First-principles data

Crystal & Space group & Method & Remark & Elastic-constant Debye temperature T$_{D}$ [K] \\
\hline
sodium gold iodide (Na$_{3}$AuI$_{2}$) & No. 139 & HISS+SOC & - & 145.7 \\
ordered Ge$_{0.75}$Si$_{0.25}$O$_{2}$ & No. 10 & PBEsol & - & 806.6 \\
Li$_{3}$AgBr$_{3}$I & No. 8 & HSE06 & - & 145.5 \\
Nb2Ru & I4/mmm & LDA & - & 336.8 \\
HfZrCN & No. 123 & LDA & - & 636.0 \\
K$_{2}$AuBi intermetallic & No. 63 & PBEsol & - & 116.5 \\
strontium cadmium sulfide (Sr$_{4}$CdS$_{5}$) & No. 139 & PBEsol & - & 319.7 \\
AlBNP & Pmc21 & PBEsol & - & 783.5 \\
In$_{2}$SnTe$_{2}$S$_{3}$ & No. 1 & PET-OMAD-S (machine-learned potential) & - & 127.1 \\
ordered Mg$_{0.8}$Zn$_{0.2}$Se & No. 160 & HISS & - & 265.1 \\
HfSnSe$_{2}$Te$_{2}$ & No. 12 & r²SCAN+D3(BJ) & doubtful: it relaxed to a cell whose proportions differ from the given one's by over 8% & 149.0 \\
BaLaZnNbO$_{6}$ & No. 1 & r2SCAN & - & 423.5 \\